According to r²SCAN, GaIn2Mg7 (P3m1) has an electronic density of states near the Fermi level (within about 0.4 eV) of 0.339 states/eV per atom.

At the GGA-PBEsol level, the (100) surface of NdCoSi3 (I4mm) (8.1 Å film) shows an electronic density of states near the Fermi level (within about 0.2 eV) of 1.304 states/eV per atom, a spin polarization near the Fermi level of 59.53 % and a maximum local spin moment of 3.220 Bohr magnetons.

According to HSE, the (10-10) surface of Sc3Pd2In3 (P-62m) (12.8 Å film) (remark: doubtful: it includes the strain energy of another functional's geometry) has a surface energy σ of 1.53 J/m^2.

According to GGA-PBEsol, an Al dopant on a Zn site (site 2 of 2) in Zn3Cs2S4 (Ibam) (1 out of 12) has a ΔE_sub of 0.97 eV.

According to r²SCAN, a Mo dopant on a W site in Cr2WNb (P4/mmm) (1 out of 8) has a ΔE_sub of 0.08 eV.

According to PBEsol+DMFT, a neutral Fe vacancy (site 1 of 2) in Fe3RhSb8 (P2/m) (24-atom cell) has a largest long-lived d-shell local moment in the paramagnetic state of 0.562 Bohr magnetons and a maximum instantaneous local moment of a d shell of 1.739 Bohr magnetons.

According to PET-MAD-S 1.6 (machine-learned potential), a neutral Ag vacancy defect in Ag4Pd2Ba (I4/mmm) (28 atoms per supercell, pure elements as reference) has a formation energy E_f of 0.20 eV.

According to GGA-PBEsol, a Te dopant on a Bi site in BiMgRb (P4/nmm) (1 out of 8) has a ΔE_sub of -0.30 eV.

At the HSE level, the (110) IrTi3O surface (Cmcm) (5.7 Å thick film) shows a calculated band-gap energy of 0.00 eV.

According to GGA-PBEsol, SiGe17C2 (Cm) (short dopant–dopant distance) has an electronic density of states near the Fermi level (within about 0.4 eV) of 0.097 states/eV per atom and a pairwise interaction energy ΔE_int (positive = repulsive) of 0.356 eV.

At the HSE06+D3(BJ) level, a neutral Se interstitial in CuAsSe2 (Pnma) (32-atom cell) shows a calculated maximum bandgap in the neighbourhood of the Fermi energy of 0.654 eV and a calculated energy gap between occupied and unoccupied states of 0.654 eV.

According to LDA+SOC, the (101) AuZr surface (P4/mmm) (9.8 Å thick film) (remark: doubtful: it includes the strain energy of another functional's geometry) has a surface energy σ of 1.69 J/m^2.

According to r²SCAN+rVV10, a neutral O vacancy defect in NiBa4O6 (R-3c) (44-atom host supercell) has a net spin magnetization integrated over the cell of 2 Bohr magnetons and a maximum local spin moment of 0.786 Bohr magnetons.

According to HISS+SOC, RhSbSe4 (C2/m) has a calculated minimum vertical band gap of 1.251 eV.

According to PBEsol+DMFT, Mn3Pt2Ni5 (Pmmm) has a largest long-lived d-shell local moment in the paramagnetic state of 3.649 Bohr magnetons and a maximum instantaneous local moment of a d shell of 3.784 Bohr magnetons.

According to PET-OMat-S (machine-learned potential), a neutral N vacancy defect (site 3 of 7) in Al2Ga4InN7 (Cm) (42 atoms per supercell, pure elements as reference) has a formation energy E_f of 2.36 eV.